Computed values

When PtRh₄Ni₃ (#25) is calculated with DFT-PBEsol, the net magnetic moment μ is 0.32 μB/atom. We ran DFT-PBEsol on MnPtAl (#194) and found that its net magnetic moment μ is 1.10 μB/atom. When a (112̄0)-oriented surface of CoNi₃ (#166) (6.1 Å slab) is calculated with DFT-PBEsol, the net magnetic moment μ is 0.95 μB/atom. We ran DFT-PBEsol on a (1 1 0)-oriented surface of D03 Fe₃Ge (6.0 Å slab) and found that its net magnetic moment μ is 1.58 μB/atom.